willemite-II Si3N4 [I-43d] by r2SCAN => lowest optical phonon at the zone centre (negative if imaginary) 290.8 cm⁻¹, mean electronic relative permittivity 4.374; vs expt.: Si3N4 (phase not stated): electronic permittivity 4
LiBr2F [P4/mmm] by LDA => lowest optical phonon at the zone centre (negative if imaginary) -247.1 cm⁻¹
K2GeF6 [P-3m1], under uniaxial strain of +0.75% in the [0001] direction by PBEsol => lowest optical phonon at the zone centre (negative if imaginary) 75.64 cm⁻¹, mean electronic relative permittivity 2.098, long-wavelength refractive index (mean over directions) 1.448, birefringence (extraordinary less ordinary index) -0.014; vs expt.: unstrained K2GeF6 (P-3m1): refractive index 1.381 (at 589 nm, least principal value)
intermetallic CoCuIn [P3m1] by MACE-MPA-0 (machine-learned potential) => lowest optical phonon at the zone centre (negative if imaginary) 33.76 cm⁻¹